## AgCd2AlTe4 in I-42m
PBEsol results
elastic constant C13: 38.97 GPa
elastic constant C33: 56.94 GPa
elastic constant C44: 21.43 GPa
Poisson's ratio (Hill average): 0.345
longitudinal speed of sound in a polycrystal: 3.419 km/s
transverse speed of sound in a polycrystal: 1.661 km/s

## ordered Rb₀.₅K₀.₅AgTe in P-3m1, trigonal
PBEsol results
elastic constant C13: 11.02 GPa
elastic constant C33: 25.16 GPa
elastic constant C44: 11.68 GPa
Poisson's ratio (Hill average): 0.256
longitudinal speed of sound in a polycrystal: 3.063 km/s
transverse speed of sound in a polycrystal: 1.754 km/s

## In1 Sc2 Se1 in R3m, rhombohedral
PBEsol results
elastic constant C13: 55.23 GPa
elastic constant C33: 132.6 GPa
elastic constant C44: 50.96 GPa
Drude plasma energy (mean over directions): 3.269 eV
Drude plasma energy (in the basal plane): 3.551 eV
Drude plasma energy (along c): 2.615 eV

## ordered Al₀.₂Sc₀.₄Ga₀.₄N in R-3m, rhombohedral
PBEsol results
elastic constant C13: 94.87 GPa
elastic constant C33: 486.6 GPa
elastic constant C44: 109.4 GPa
Poisson's ratio (Hill average): 0.254
longitudinal speed of sound in a polycrystal: 8.584 km/s
transverse speed of sound in a polycrystal: 4.931 km/s

## Ir2 Pd1 Zr1 in P4/mmm, tetragonal
HSE12s results
elastic constant C13: 195.4 GPa
elastic constant C33: 407.5 GPa
elastic constant C44: 182.2 GPa
Poisson's ratio (Hill average): 0.262
longitudinal speed of sound in a polycrystal: 5.431 km/s
transverse speed of sound in a polycrystal: 3.083 km/s

## ordered FeAl₀.₅Ga₁.₅O₄ in R-3m, rhombohedral
PBEsol results
remark: not the ground state
elastic constant C13: 120.8 GPa
elastic constant C33: 305.9 GPa
elastic constant C44: 62.06 GPa
largest spin moment on one atom: 3.285 μB
Poisson's ratio (Hill average): 0.336
longitudinal speed of sound in a polycrystal: 7.151 km/s

## Ir1 K1 S2 in R-3m, rhombohedral
optB88-vdW results
elastic constant C13: 43.44 GPa
elastic constant C33: 87.45 GPa
elastic constant C44: 39.60 GPa
Poisson's ratio (Hill average): 0.257
longitudinal speed of sound in a polycrystal: 4.671 km/s
transverse speed of sound in a polycrystal: 2.673 km/s

## Al2 Ti1 V1 in I4/mmm, tetragonal
PBEsol results
elastic constant C13: 106.1 GPa
elastic constant C33: 191.4 GPa
elastic constant C44: 129.4 GPa
Drude plasma energy (mean over directions): 4.451 eV
Drude plasma energy (in the basal plane): 4.325 eV
Drude plasma energy (along c): 4.694 eV

## ordered GaP₀.₂₅As₀.₂₅Sb₀.₅ in I-4, tetragonal
PBEsol results
elastic constant C13: 45.00 GPa
elastic constant C33: 97.68 GPa
elastic constant C44: 49.25 GPa
Poisson's ratio (Hill average): 0.245
Vickers hardness (empirical estimate): 5.826 GPa
longitudinal speed of sound in a polycrystal: 4.647 km/s

## Au2 Mg1 Si2 Ti1 in P-6m2, hexagonal
PBEsol results
elastic constant C13: 72.41 GPa
elastic constant C33: 159.8 GPa
elastic constant C44: 69.28 GPa
largest spin moment on one atom: 0.151 μB
Poisson's ratio (Hill average): 0.284
longitudinal speed of sound in a polycrystal: 4.873 km/s

## Bi2 I2 S1 Te1 in P3m1, trigonal
rVV10 results
elastic constant C13: 14.55 GPa
elastic constant C33: 30.34 GPa
elastic constant C44: 9.52 GPa
Poisson's ratio (Hill average): 0.297

## hexagonal molybdenum phosphide
PBEsol results
elastic constant C13: 167.7 GPa
elastic constant C33: 517.2 GPa
elastic constant C44: 183.8 GPa
Poisson's ratio (Hill average): 0.246
longitudinal speed of sound in a polycrystal: 7.617 km/s
transverse speed of sound in a polycrystal: 4.422 km/s

## niobium digermanide in I4/mmm, tetragonal
PBEsol results
elastic constant C13: 78.57 GPa
elastic constant C33: 336.0 GPa
elastic constant C44: 157.1 GPa
Poisson's ratio (Hill average): 0.184
longitudinal speed of sound in a polycrystal: 6.234 km/s
transverse speed of sound in a polycrystal: 3.880 km/s

## Al2 Ga2 In3 N7 in I-4m2, tetragonal
PBEsol results
elastic constant C13: 137.0 GPa
elastic constant C33: 224.0 GPa
elastic constant C44: 107.1 GPa
Poisson's ratio (Hill average): 0.297
Vickers hardness (empirical estimate): 11.83 GPa
longitudinal speed of sound in a polycrystal: 6.758 km/s

## In3 O8 Sc1 Zn2 in R-3m, rhombohedral
PBEsol results
elastic constant C13: 103.5 GPa
elastic constant C33: 234.1 GPa
elastic constant C44: 57.66 GPa
Poisson's ratio (Hill average): 0.321
longitudinal speed of sound in a polycrystal: 6.165 km/s
transverse speed of sound in a polycrystal: 3.168 km/s

## Mg1 Sc1 Y2 in P4/mmm, tetragonal
HSE06 results
elastic constant C13: 40.09 GPa
elastic constant C33: 51.62 GPa
elastic constant C44: 49.74 GPa
Poisson's ratio (Hill average): 0.260
longitudinal speed of sound in a polycrystal: 4.699 km/s
transverse speed of sound in a polycrystal: 2.676 km/s

## SrGdZn2Ga2 in P-3m1
r2SCAN results
elastic constant C13: 31.47 GPa
elastic constant C33: 71.15 GPa
elastic constant C44: 31.19 GPa
largest spin moment on one atom: 7.081 μB
Poisson's ratio (Hill average): 0.210
longitudinal speed of sound in a polycrystal: 4.157 km/s

## Hf1 Mo1 Zn1 Zr1 in P4mm, tetragonal
PBEsol results
elastic constant C13: 94.65 GPa
elastic constant C33: 167.3 GPa
elastic constant C44: 34.16 GPa
Drude plasma energy (mean over directions): 4.932 eV
Drude plasma energy (in the basal plane): 5.227 eV
Drude plasma energy (along c): 4.282 eV

## Hf1 Ni1 Ti2 in P4/mmm, tetragonal
HSE06 results
elastic constant C13: 97.19 GPa
elastic constant C33: 180.4 GPa
elastic constant C44: 59.02 GPa
Poisson's ratio (Hill average): 0.303
longitudinal speed of sound in a polycrystal: 5.038 km/s
transverse speed of sound in a polycrystal: 2.676 km/s

## Bi2 Cd1 Cs2 Sr1 in P-4m2, tetragonal
HSE12 results
elastic constant C13: 9.53 GPa
elastic constant C33: 22.47 GPa
elastic constant C44: 5.86 GPa
Poisson's ratio (Hill average): 0.269
longitudinal speed of sound in a polycrystal: 2.229 km/s
transverse speed of sound in a polycrystal: 1.253 km/s

## Ag2 Se2 Sr1 in P-3m1, trigonal
LDA results
elastic constant C13: 45.28 GPa
elastic constant C33: 94.38 GPa
elastic constant C44: 7.01 GPa
Poisson's ratio (Hill average): 0.389
longitudinal speed of sound in a polycrystal: 3.553 km/s
transverse speed of sound in a polycrystal: 1.515 km/s

## SrNiSi2 in R-3m
PBEsol results
elastic constant C13: 40.63 GPa
elastic constant C33: 118.2 GPa
elastic constant C44: 52.39 GPa
Drude plasma energy (mean over directions): 4.576 eV
Drude plasma energy (in the basal plane): 5.041 eV
Drude plasma energy (along c): 3.465 eV

## Ba2VS2Se2 in I4/mmm
PBEsol results
elastic constant C13: 27.30 GPa
elastic constant C33: 99.45 GPa
elastic constant C44: 18.45 GPa
largest spin moment on one atom: 0.712 μB
Poisson's ratio (Hill average): 0.296
longitudinal speed of sound in a polycrystal: 4.324 km/s

## ordered Hf₀.₅Ti₀.₅Zn in P4mm, tetragonal
PBEsol results
elastic constant C13: 94.63 GPa
elastic constant C33: 160.8 GPa
elastic constant C44: 83.24 GPa
Poisson's ratio (Hill average): 0.286
longitudinal speed of sound in a polycrystal: 4.554 km/s
transverse speed of sound in a polycrystal: 2.495 km/s

## Rb1 Rh1 Te2 in R3m, rhombohedral
PBEsol results
elastic constant C13: 26.55 GPa
elastic constant C33: 57.24 GPa
elastic constant C44: 20.51 GPa
Poisson's ratio (Hill average): 0.279
longitudinal speed of sound in a polycrystal: 3.452 km/s
transverse speed of sound in a polycrystal: 1.911 km/s

## Nb1 Ni1 in P4/nmm, tetragonal
HISS results
elastic constant C13: 168.3 GPa
elastic constant C33: 337.1 GPa
elastic constant C44: 103.0 GPa
Poisson's ratio (Hill average): 0.332

## Al3 Co1 Ir2 in P4/mmm, tetragonal
PBEsol results
elastic constant C13: 151.9 GPa
elastic constant C33: 384.0 GPa
elastic constant C44: 141.4 GPa
largest spin moment on one atom: 0.345 μB
Poisson's ratio (Hill average): 0.260
longitudinal speed of sound in a polycrystal: 5.925 km/s

## LaYS2 in P4/mmm
PBEsol results
elastic constant C13: 24.54 GPa
elastic constant C33: 240.2 GPa
elastic constant C44: 21.26 GPa
Drude plasma energy (mean over directions): 6.168 eV
Drude plasma energy (in the basal plane): 6.144 eV
Drude plasma energy (along c): 6.215 eV

## Ag1 Pd1 Zn1 in I4mm, tetragonal
PBEsol results
elastic constant C13: 134.6 GPa
elastic constant C33: 145.7 GPa
elastic constant C44: 73.56 GPa
Poisson's ratio (Hill average): 0.380
longitudinal speed of sound in a polycrystal: 4.248 km/s
transverse speed of sound in a polycrystal: 1.869 km/s

## K3In2Br5 in I4/mmm
BLYP results
elastic constant C13: 7.83 GPa
elastic constant C33: 35.72 GPa
elastic constant C44: 5.33 GPa
Poisson's ratio (Hill average): 0.297
longitudinal speed of sound in a polycrystal: 2.939 km/s
transverse speed of sound in a polycrystal: 1.579 km/s

## Au1 In1 S2 in P4₂/m, tetragonal
PBEsol results
elastic constant C13: 5.03 GPa
elastic constant C33: 58.58 GPa
elastic constant C44: 3.00 GPa
Poisson's ratio (Hill average): 0.261
longitudinal speed of sound in a polycrystal: 1.721 km/s
transverse speed of sound in a polycrystal: 0.979 km/s

## Ag1 As1 Ca1 O4 in I-4, tetragonal
PBEsol results
elastic constant C13: 28.33 GPa
elastic constant C33: 68.97 GPa
elastic constant C44: 9.49 GPa
Poisson's ratio (Hill average): 0.379